Calculated properties

MgZn2S3(100) (space group Cmc2_1, No. 36) (17.4 Å slab) was studied in PBEsol+U, where its conduction band minimum below the vacuum level equals 3.70 eV. Cd2HgO3(11-20) (space group R-3m, No. 166) (5.1 Å slab) was studied in vdW-DF2, where its conduction band minimum below the vacuum level equals 4.91 eV. Within PBEsol, Li3ClI2(100) (space group Imm2, No. 44) (8.6 Å slab) is found to have a conduction band minimum below the vacuum level of 2.05 eV. Within rVV10, a two-dimensional crystal of YSI (space group Pmmn, No. 59) (layer number N = 1) is found to have a conduction band minimum below the vacuum level of 3.97 eV. Within PBEsol, Cs2Cd2SPo2(010) (space group C2/m, No. 12) (9.4 Å slab) is found to have a conduction band minimum below the vacuum level of 3.15 eV. Within r2SCAN, the (10-10) surface of Fr3OI (space group P63/mmc) (21.1 Å film) is found to have a conduction band minimum below the vacuum level of 1.50 eV. BaTa2O6(11-20) (space group P-31m, No. 162) (8.0 Å slab) was studied in r2SCAN, where its conduction band minimum below the vacuum level equals 3.22 eV. Within HSE06, CsGaP(100) (space group Immm, No. 71) (3.8 Å slab) is found to have a conduction band minimum below the vacuum level of 1.76 eV. Within r2SCAN, Cu2ZrSSeTe(001) (space group C2/m, No. 12) (14.0 Å slab) is found to have a conduction band minimum below the vacuum level of 3.99 eV. Within HSE06, the (100) surface of Al5AsSb4 (space group Imm2) (4.3 Å film) is found to have a conduction band minimum below the vacuum level of 3.56 eV. Within mBEEF, Li4ZnN2(11-20) (space group R-3m, No. 166) (7.2 Å slab) is found to have a conduction band minimum below the vacuum level of 2.39 eV. Within LDA, a two-dimensional crystal of LiO2Cl (space group P4_2/ncm, No. 138) (3L) is found to have a conduction band minimum below the vacuum level of 2.37 eV.